Calculated properties

[LDA (VWN)] NpAl3 (Pm-3m), ε = +4.5% along [110], all other strain components zero (remark: not the ground state): mean density of states in a window of roughly ±0.2 eV centred on EF = 2.102 states/eV per atom, average Fermi velocity = 1.137 10⁵ m/s, spin polarization P close to the Fermi level = 73.98 %, largest local magnetic moment (spin contribution) = 3.391 μB [expt.: unstrained NpAl3 (AuCu3 type, Pm-3m): ordered moment = 1.2 μB (for Np, neutron diffraction or Mössbauer)]
[LDA] AgAl2Te4 (P-42m): formation energy from the elements = -0.3 eV per atom
[TPSS] Mg4GaPb5 (P4/mmm) (remark: doubtful: it includes the strain energy of another functional's geometry): formation energy from the elements = 0.0 eV per atom
[GW (G0W0@HSE06)] bismite (bismuth(III) oxide), uniaxially strained by +1% along [100]: computed minimum direct energy gap = 3.831 eV [expt.: unstrained Bi2O3 (β, tetragonal, P-421c): band gap = 2.58 eV]
[TPSSh] CsPtO6I (P312): computed VBM–CBM gap = 3.1 eV
[mBEEF] Ni3Co4Ga (P4/mmm): net magnetic moment μ = 1.1 μB/atom
[vdW-DF3-opt2] Ca2Ru2Zn (Immm) (remark: doubtful: it includes the strain energy of another functional's geometry): formation energy from the elements = -0.1 eV per atom
[GGA-PBEsol] CoPdNi6 (P-6m2): net magnetic moment μ = 0.8 μB/atom